Calculated properties

monoclinic Ag5Ga6O12 (space group P2_1/m, monoclinic) by DFT-r2SCAN => compression modulus 140 GPa
triclinic PdV2O6 (space group P-1, triclinic) by r²SCAN+U+rVV10 => compression modulus 115 GPa
orthorhombic SrPdO3 (space group Pnma, orthorhombic) by r²SCAN+rVV10 => compression modulus 162 GPa
cubic Sc3ZrP4 (space group Pm-3m, cubic) by r²SCAN+rVV10 => compression modulus 116 GPa
orthorhombic BaSc2Se4 (space group Cmcm, orthorhombic) by DFT-PBEsol => compression modulus 60 GPa
trigonal Cs2BaTe2 (space group P-3m1, trigonal) by r²SCAN+rVV10 => compression modulus 18 GPa
hexagonal Al3W4N8 (space group P6_3/mmc, hexagonal) by DFT-r2SCAN => compression modulus 306 GPa
hexagonal Mg2PtAl (space group P6_3/mmc, hexagonal) by DFT-r2SCAN => compression modulus 97 GPa
tetragonal ordered CuIn0.5Al0.5Te2 (space group I-4, tetragonal) by r²SCAN+rVV10 => compression modulus 55 GPa
triclinic Na2SrLa2CdTe2O12 (space group P1, triclinic) by DFT-r2SCAN => compression modulus 94 GPa
tetragonal BaScO2 (space group P4/nmm, tetragonal) by DFT-r2SCAN => compression modulus 30 GPa
triclinic AgCuMgSiTe3Se (space group P1, triclinic) by r²SCAN+rVV10 => compression modulus 52 GPa